Computed values

According to transition-state theory on CCSD(T)//PBE0-D3(BJ) with Lindemann falloff, the gas-phase reaction AlHI2 → AlI + HI (remark: the same calculation in ωB97M-V missed its lab check on main-group rates) has a log10 of the rate constant in s⁻¹ (300 °C, in 100 Pa of N2) of -10.2.
At the transition-state theory on r²SCAN+rVV10 level, the reaction Si-N + HF → Si-F + H-N of one molecule with one Si-N bond in amorphous SiCN:H with a hydrogen content of 39 at.% (simulation cell Si36N22C28H54) (attack on Si with 1 H, 1 N and 2 C ligands, at one bond of length 1.76 Å selected for a low TS, leaving N bridging 3 Si at 106° and 117° relative to the bond) (remark: not checked against measurements; the glass is a bond-switching model; may be several orders of magnitude too high; the highest of 2 saddles; rough, as the saddle's unstable mode wasn't resolved; no tunnelling or back reaction) shows a log10 of the rate constant in s⁻¹ (once the molecule is beside the bond, 25 °C) of 7.2 and a log10 of the rate per bond in s⁻¹ (in equilibrium with the gas at 1 bar, 25 °C) of 7.2.
According to r²SCAN+rVV10 + harmonic transition-state theory on rescaled rev-vdW-DF2 geometries and vibrations, outward diffusion of N at the W(110) surface (the most weakly bound atom of an adsorbed layer of 5.3 N atoms/nm² (3 per cell), with the others left on the surface, from its most stable site up to 2.15 Å deep to that on the surface) (remark: not checked against measurements) has a log10 of the rate constant in s⁻¹ (200 °C) of 3.0, a log10 of the rate constant in s⁻¹ (300 °C) of 4.7 and a log10 of the rate constant in s⁻¹ (400 °C) of 5.9.
According to rev-vdW-DF2 + harmonic transition-state theory, diffusion of subsurface N toward the Al-terminated θ-CuAl2(001) surface (9.6 N/nm² adlayer (7/cell), weakest-bound atom, 2.15–4.3 Å deep → subsurface ≤ 2.15 Å deep, most stable site of each range, rest on the surface) (remark: not checked against measurements; the layer reconstructs the surface, and other reconstructions may be lower; a whole plane shifted sideways, so it may depend on the slab's size; metastable, as a structure with another adatom moved lies lower; a lower minimum on the inner side makes the barrier from there higher; the saddle leads to a state with another adatom moved) has a log10 of the rate constant in s⁻¹ (200 °C) of 0.6, a log10 of the rate constant in s⁻¹ (300 °C) of 2.8 and a log10 of the rate constant in s⁻¹ (400 °C) of 4.3.
According to transition-state theory on CCSD(T)//PBE0-D3(BJ) with Lindemann falloff, the gas-phase reaction Si(CH3)3(N(C(CH3)(NCH3))(CH3)) → Si(CH2)(CH3)(N(C(CH3)(NCH3))(CH3)) + CH4 (remark: the same calculation in ωB97M-V missed its lab check on main-group rates) has a log10 of the rate constant in s⁻¹ (300 °C, in 100 Pa of N2) of -16.8.
According to BEEF-vdW + harmonic transition-state theory on rescaled rev-vdW-DF2 geometries and vibrations, penetration of atomic sulfur into the silicon-terminated (112) surface of tetragonal-phase MoSi2 (S areal density 1.2 nm⁻², initial state: most stable surface site, final state: most stable subsurface site no deeper than 2.15 Å) (remark: not checked against measurements; rough, as the saddle is mainly a motion of other atoms; the saddle leads to a state with a displaced host atom) has a log10 of the rate constant in s⁻¹ (200 °C) of -45.3, a log10 of the rate constant in s⁻¹ (300 °C) of -35.2 and a log10 of the rate constant in s⁻¹ (400 °C) of -28.1.
According to transition-state theory on r²SCAN+rVV10, the reaction Ti-O + H2O → Ti-OH + H-O of one molecule with one Ti-O bond in SrTiO3 with an amorphous structure (one typical scissile bond of 1.87 Å, first coordination shell of the attacked Ti: 4 O, of the leaving O: 2 Ti, 2 Sr at 89°, 91° and 136° from the bond) (remark: not checked against measurements; a learned potential made the glass; other bonds change too; the search is unsure in glasses with a metal; includes the molecule's move from another atom, where it may react more easily; rough, as the saddle's unstable mode wasn't resolved; leaves out any barrier to the bond's final parting; a higher saddle may lie on the way; no tunnelling or back reaction) has a log10 of the rate constant in s⁻¹ (once the molecule is beside the bond, 400 °C) of 10.4 and a log10 of the rate constant in s⁻¹ (once the molecule is beside the bond, 900 °C) of 11.5.
According to rev-vdW-DF2 + harmonic transition-state theory, outward diffusion of H at the Si-terminated CoSi2(111) surface (2.0 H atoms/nm², from its most stable site up to 2.58 Å deep to that on the surface, no tunneling) (remark: not checked against measurements; the thin clean slab is slightly more stable with its upper planes slid) has a log10 of the rate constant in s⁻¹ (200 °C) of 11.7, a log10 of the rate constant in s⁻¹ (300 °C) of 11.9 and a log10 of the rate constant in s⁻¹ (400 °C) of 12.1.
According to r²SCAN+rVV10 + harmonic transition-state theory on rescaled rev-vdW-DF2 geometries and vibrations, O in-diffusion at Al/Ir-terminated IrAl(110) (2.0 O/nm², most stable site at depth ≤ 2.15 Å → most stable site at 2.15–4.3 Å depth) (remark: not checked against measurements; a whole plane shifted sideways, so it may depend on the slab's size) has a log10 of the rate constant in s⁻¹ (200 °C) of 3.7, a log10 of the rate constant in s⁻¹ (300 °C) of 5.3 and a log10 of the rate constant in s⁻¹ (400 °C) of 6.5.
At the transition-state theory on r²SCAN+rVV10 level, the reaction Si-CH3 + NH3 → Si-NH2 + CH4 of one molecule with one Si-CH3 bond in organosilicate glass (SiCOH) with CH3/Si = 2/3 (Si27C18O45H54 model) (for one representative 1.83 Å Si–C bond, attacked Si coordinated by 3 O and 1 C, leaving C by 3 H and 1 Si, at 108°, 111° and 113° to the breaking bond) (remark: not checked against measurements; the glass is a bond-switching model; may be several orders of magnitude too high; no tunnelling or back reaction) shows a log10 of the rate constant in s⁻¹ (once the molecule is beside the bond, 25 °C) of -28.9 and a log10 of the rate per bond in s⁻¹ (in equilibrium with the gas at 1 bar, 25 °C) of -31.9.
According to BEEF-vdW + harmonic transition-state theory on rescaled rev-vdW-DF2 geometries and vibrations, near-surface diffusion of atomic N into the Rh(100) slab (N areal density 1.7 nm⁻², initial state: most stable surface site, final state: most stable subsurface site no deeper than 2.15 Å) has a log10 of the rate constant in s⁻¹ (200 °C) of -3.5, a log10 of the rate constant in s⁻¹ (300 °C) of -0.7 and a log10 of the rate constant in s⁻¹ (400 °C) of 1.3.
According to r²SCAN+rVV10 + harmonic transition-state theory on rescaled rev-vdW-DF2 geometries and vibrations, inward diffusion of O at the Co/Si-terminated CoSi(100) surface (1.3 O atoms/nm², from its most stable site on the surface to that up to 2.15 Å deep) (remark: not checked against measurements; the slab may have a lower magnetic state) has a log10 of the rate constant in s⁻¹ (200 °C) of -22.7, a log10 of the rate constant in s⁻¹ (300 °C) of -16.5 and a log10 of the rate constant in s⁻¹ (400 °C) of -12.2.
At the transition-state theory on r²SCAN+rVV10 level, the reaction Si-OH + HCl → Si-Cl + H2O of one molecule with one Si-OH bond in amorphous SiO2 containing one OH for every six silicon atoms (simulated as Si36O75H6) (attack at Si with 4 O nearest neighbors, breaking a typical 1.62 Å bond to O, which has 1 H and 1 Si as neighbors and a bond angle of 114°) (remark: not checked against measurements; the glass is a bond-switching model; may be several orders of magnitude too high; the highest of 2 saddles; no tunnelling or back reaction) shows a log10 of the rate constant in s⁻¹ (once the molecule is beside the bond, 25 °C) of -12.8 and a log10 of the rate per bond in s⁻¹ (in equilibrium with the gas at 1 bar, 25 °C) of -13.0.
According to transition-state theory on ωB97M-V//PBE0-D3(BJ) with Lindemann falloff, the gas-phase reaction CH3NCHC(CH2)OH → CH2CCHNCH2 + H2O (remark: this method missed its lab check on main-group rates) has a log10 of the rate constant in s⁻¹ (300 °C, in 100 Pa of N2) of -18.4.
According to transition-state theory on r²SCAN+rVV10, the reaction Si-O + HBr → Si-Br + H-O of one molecule with one Si-O bond in OSG (SiCOH) with one methyl group per Si atom (modeled as Si22C22O33H66) (at one 1.64 Å bond picked for a low transition state, with the attacked Si bonded to O at 1.61, O at 1.64, O at 1.64 and C at 1.84 Å, and the leaving O to 2 Si at an angle of 127° to the bond) (remark: not checked against measurements; the glass is a bond-switching model; may be several orders of magnitude too high; rough, as the saddle's unstable mode wasn't resolved; no tunnelling or back reaction) has a log10 of the rate constant in s⁻¹ (once the molecule is beside the bond, 25 °C) of -12.7 and a log10 of the rate per bond in s⁻¹ (in equilibrium with the gas at 1 bar, 25 °C) of -12.8.
According to BEEF-vdW + harmonic transition-state theory on rescaled rev-vdW-DF2 geometries and vibrations, H diffusion toward the bulk at the Si-terminated TaSi2(10-12) surface (1.0 × 10¹⁴ H atoms/cm², from the preferred adsorption site to the preferred site up to 2.15 Å below the surface, tunneling not included) (remark: not checked against measurements) has a log10 of the rate constant in s⁻¹ (200 °C) of 2.3, a log10 of the rate constant in s⁻¹ (300 °C) of 4.2 and a log10 of the rate constant in s⁻¹ (400 °C) of 5.6.
At the RPBE + harmonic transition-state theory on rescaled rev-vdW-DF2 geometries and vibrations level, near-surface diffusion of atomic H into the Ru(0001) slab (the most weakly bound atom of an adsorbed layer of 10.5 H atoms/nm² (6 per cell), with the others left on the surface, from its most stable site on the surface to that up to 2.15 Å deep, no tunneling) (remark: not checked against measurements; metastable, as a structure with another adatom moved lies lower; rough, as the saddle is mainly a motion of other atoms; the saddle leads to a state with another adatom moved) shows a log10 of the rate constant in s⁻¹ (200 °C) of 4.0, a log10 of the rate constant in s⁻¹ (300 °C) of 5.6 and a log10 of the rate constant in s⁻¹ (400 °C) of 6.7.
At the RPBE + harmonic transition-state theory on rescaled rev-vdW-DF2 geometries and vibrations level, near-surface diffusion of H away from the bulk in Ni/Si-terminated NiSi(111) (axes b < a < c, the most weakly bound atom of an adsorbed layer of 10.4 H atoms/nm² (8 per cell), with the others left on the surface, from its most stable site 2.15 to 4.3 Å deep to that up to 2.15 Å deep, no tunneling) (remark: not checked against measurements) shows a log10 of the rate constant in s⁻¹ (200 °C) of 9.0, a log10 of the rate constant in s⁻¹ (300 °C) of 9.7 and a log10 of the rate constant in s⁻¹ (400 °C) of 10.2.
At the transition-state theory on ωB97M(2)//PBE0-D3(BJ) with Lindemann falloff level, the gas-phase reaction Al(CH3)2Cp → Al(CH2)Cp + CH4 (remark: the same calculation in ωB97M-V missed its lab check on main-group rates) shows a log10 of the rate constant in s⁻¹ (300 °C, in 100 Pa of N2) of -15.9.
At the RPBE + harmonic transition-state theory on rescaled rev-vdW-DF2 geometries and vibrations level, carbon outdiffusion at the molybdenum (110) surface (C areal density 1.8 nm⁻², from the energetically preferred site 2.15–4.3 Å below the surface to that in the top 2.15 Å) shows a log10 of the rate constant in s⁻¹ (200 °C) of -2.5, a log10 of the rate constant in s⁻¹ (300 °C) of 0.2 and a log10 of the rate constant in s⁻¹ (400 °C) of 2.2.
At the transition-state theory on r²SCAN+rVV10 level, the reaction Si-N + HF → Si-F + H-N of one molecule with one Si-N bond in silicon-rich amorphous SiN:H network in which H makes up 13% of the atoms (Si52N56H16 cell) (one site selected as typical, initial bond length 1.71 Å, attacked Si linked to 1 H and 3 N, leaving-group N to 3 Si at 115° and 118° to the bond being broken) (remark: not checked against measurements; the glass is a bond-switching model; may be several orders of magnitude too high; rough, as the saddle's unstable mode wasn't resolved; the attacked bond doesn't fully break; no tunnelling or back reaction) shows a log10 of the rate constant in s⁻¹ (once the molecule is beside the bond, 25 °C) of -5.8 and a log10 of the rate per bond in s⁻¹ (in equilibrium with the gas at 1 bar, 25 °C) of -11.9.
At the r²SCAN+rVV10 + harmonic transition-state theory on rescaled rev-vdW-DF2 geometries and vibrations level, outward diffusion of H at the Ni-terminated δ-Ni2Si(100) surface (axes b < a < c, 1.9 H atoms/nm², from its most stable site up to 2.15 Å deep to that on the surface, no tunneling) (remark: not checked against measurements) shows a log10 of the rate constant in s⁻¹ (200 °C) of 11.4, a log10 of the rate constant in s⁻¹ (300 °C) of 11.7 and a log10 of the rate constant in s⁻¹ (400 °C) of 12.0.
According to rev-vdW-DF2 + harmonic transition-state theory, inward diffusion of F at the Al/Rh-terminated RhAl(110) surface (1.3 F atoms/nm², from its most stable site on the surface to that 2.15 to 4.3 Å deep) (remark: not checked against measurements; has an imaginary mode, so a lower structure may lie near) has a log10 of the rate constant in s⁻¹ (200 °C) of -39.8, a log10 of the rate constant in s⁻¹ (300 °C) of -30.9 and a log10 of the rate constant in s⁻¹ (400 °C) of -24.6.
According to transition-state theory on PBE0-D3(BJ) with Lindemann falloff, the gas-phase reaction Ir(EtCp)(chd) → Ir(CH3)(chd) + cyclo[C(CH2)CHCHCHCH] (chd: 1,3-cyclohexadiene) (remark: the same calculation in ωB97M-V missed its lab check on main-group rates; the saddle lies below the separated products) has a log10 of the rate constant in s⁻¹ (300 °C, in 100 Pa of N2) of -17.0.